Computed values

Task: estimate the DFT-PBEsol result for TiNbC2 in P4/mmm (+4.5% biaxial strain in the (001) plane, other dimensions held).
Answer: mean distance to the nearest neighbour 2.187 Å, shortest distance from C to its first shell of neighbours 2.187 Å and longest distance from C to its first shell of neighbours 2.290 Å

Task: estimate the DFT-PBE result for vanadium(IV) carbide in Fm-3m, cubic (lattice fixed to that of TiC).
Answer: mean distance to the nearest neighbour 2.168 Å and mean distance from the V site to its 6 nearest neighbours 2.168 Å

Q: What does DFT-PBE give for NaLiClBr in R3m, rhombohedral (under uniaxial strain of -2.25% in the [0001] direction, other dimensions fixed)?
A: The mean distance to the nearest neighbour is 2.724 Å, the shortest distance from Na to its first shell of neighbours is 2.795 Å and the longest distance from Na to its first shell of neighbours is 2.930 Å.

Q: What does DFT-PBEsol give for SbFeO3 in R3c, rhombohedral (shear strain of +2.25% between the [11-20] and [0001] directions)?
A: The mean distance to the nearest neighbour is 1.951 Å, the shortest distance from O to its first shell of neighbours is 1.916 Å and the longest distance from O to its first shell of neighbours is 2.180 Å.

Q: What does DFT-PBE give for TiWO5 in Amm2, orthorhombic (ε_biax = +2.4% in the (010) plane, all other strains zero)?
A: The mean distance to the nearest neighbour is 1.922 Å and the longest distance from W to its first shell of neighbours is 2.058 Å.

Task: estimate the DFT-PBE result for Sr4In2PN in Amm2, orthorhombic (under uniaxial strain of +2% in the [100] direction, other dimensions fixed).
Answer: mean distance to the nearest neighbour 2.878 Å, shortest distance from P to its first shell of neighbours 2.914 Å and longest distance from P to its first shell of neighbours 2.994 Å

Q: What does DFT-PBE give for In4AlGa3N7P in Pm, monoclinic (ε_biax = +4.5% in the (001) plane, all other strains zero)?
A: The mean distance to the nearest neighbour is 2.099 Å, the shortest distance from P to its first shell of neighbours is 2.332 Å and the longest distance from P to its first shell of neighbours is 2.533 Å.

Task: estimate the PBE+D3(BJ) result for tungsten(IV) sulfide in P6_3/mmc, hexagonal (ε_biax = +3% in the (0001) plane, all other strains zero).
Answer: mean distance to the nearest neighbour 2.429 Å, shortest distance from S to its first shell of neighbours 2.429 Å and longest distance from S to its first shell of neighbours 2.429 Å

Task: estimate the DFT-PBE result for a sheet of Ge2PtS3Se3 (+2% biaxial strain in its plane).
Answer: mean distance to the nearest neighbour 2.466 Å, height between the outermost atoms 3.035 Å, shortest distance from Ge to its first shell of neighbours 2.432 Å and longest distance from Ge to its first shell of neighbours 2.601 Å

Q: What does PBE+D3(BJ) give for bismuth selenide chloride in Pnma, orthorhombic (shear strain of +3.38% between the [010] and [001] directions)?
A: The mean distance to the nearest neighbour is 2.831 Å, the shortest distance from Cl to its first shell of neighbours is 2.925 Å and the longest distance from Cl to its first shell of neighbours is 2.962 Å.

Task: estimate the DFT-r2SCAN result for HfZrN2 in C2, monoclinic (lattice fixed to that of HfNbN2).
Answer: mean distance to the nearest neighbour 2.210 Å and mean distance from the Zr site to its 6 nearest neighbours 2.258 Å

Task: estimate the DFT-PBEsol result for ScGaO3 in C2/m (on the lattice of InGaO3).
Answer: mean distance to the nearest neighbour 1.978 Å and mean distance from the Sc site to its 6 nearest neighbours 2.158 Å

Q: What does PBE+D3(BJ) give for BiVAs2Cl2 in Pm, monoclinic (lattice fixed to that of LuVAs2Cl2)?
A: The mean distance to the nearest neighbour is 2.499 Å and the mean distance from the Bi site to its 6 nearest neighbours is 3.013 Å.

Task: estimate the DFT-PBE result for Y2Sc3Ga2N7 in Imm2 (on the lattice of Y2Sc3In2N7).
Answer: mean distance to the nearest neighbour 2.266 Å and mean distance from the Ga site to its 6 nearest neighbours 2.316 Å

Q: What does DFT-r2SCAN give for K2PtSi2 in P-3m1, trigonal (lattice fixed to that of Rb2PtSi2)?
A: The mean distance to the nearest neighbour is 2.703 Å and the mean distance from the K site to its 6 nearest neighbours is 3.635 Å.

Q: What does DFT-PBEsol give for a freestanding sheet of bismuth(III) chloride?
A: The mean distance to the nearest neighbour is 2.720 Å, the height between the outermost atoms is 3.109 Å, the lattice constant a is 6.998 Å and the mean distance from the Bi site to its 6 nearest neighbours is 2.720 Å.

Task: estimate the DFT-PBEsol result for epsilon-Ag3Sn (ε_biax = +4.5% in the (010) plane, all other strains zero).
Answer: mean distance to the nearest neighbour 2.956 Å, shortest distance from Sn to its first shell of neighbours 2.964 Å and longest distance from Sn to its first shell of neighbours 3.102 Å

Q: What does DFT-r2SCAN give for Pb2TeS in R-3m (on the lattice of In2TeS)?
A: The mean distance to the nearest neighbour is 2.921 Å and the mean distance from the Pb site to its 6 nearest neighbours is 2.974 Å.

Task: estimate the rev-vdW-DF2 result for Pb3Ta3C4Ge2 in P3m1, trigonal (lattice fixed to that of Sn3Ta3C4Ge2).
Answer: mean distance to the nearest neighbour 2.194 Å and mean distance from the Pb site to its first shell of neighbours 2.296 Å

Task: estimate the DFT-PBEsol result for a freestanding sheet of iridium(IV) oxide.
Answer: mean distance to the nearest neighbour 2.006 Å, height between the outermost atoms 1.787 Å, lattice constant a 3.112 Å and mean distance from the Ir site to its 6 nearest neighbours 2.006 Å

Task: estimate the DFT-PBEsol result for CoAgAl2 in P4/mmm, tetragonal (ε_biax = -3.6% in the (001) plane, all other strains zero).
Answer: mean distance to the nearest neighbour 2.486 Å, shortest distance from Ag to its first shell of neighbours 2.748 Å and longest distance from Ag to its first shell of neighbours 2.752 Å

Task: estimate the DFT-r2SCAN result for Nb3C2 in P63/mmc (on the lattice of Zr3C2).
Answer: mean distance to the nearest neighbour 2.230 Å and mean distance from the Nb site to its first shell of neighbours 2.288 Å

Q: What does DFT-PBEsol give for Pb2ZrSnO6 in I4mm, tetragonal (lattice fixed to that of Pb2ZrTiO6)?
A: The mean distance to the nearest neighbour is 2.111 Å and the mean distance from the Sn site to its 6 nearest neighbours is 2.027 Å.

Q: What does DFT-PBEsol give for Ge3C in P3m1 (+3% shear strain between [1-100] and [0001])?
A: The mean distance to the nearest neighbour is 2.114 Å, the shortest distance from Ge to its first shell of neighbours is 1.980 Å and the longest distance from Ge to its first shell of neighbours is 2.455 Å.